Computed values

RuO4 on an otherwise clean W(110) surface, coverage 0.88 per nm², intact
functional: r2SCAN+rVV10
remark: partly dissociated, with a bond stretched by over 18%; at best metastable, as a reacted form is lower in r2SCAN+rVV10
shortest bond from adsorbate O to surface W: 2.07 Å
largest Ru-O bond length change upon adsorption: 0.419 Å